First-principles data

| crystal | system | theory | ionization energy [eV] |
|---|---|---|---|
| BiSbTe₃ | free-standing 2D crystal | LDA | 5.3 |